{"formula": "Ti2MoN3", "sg": "Immm, no. 71", "case": "at p = 3 GPa", "xc": "LDA", "volume [Å3/atom]": 9.3}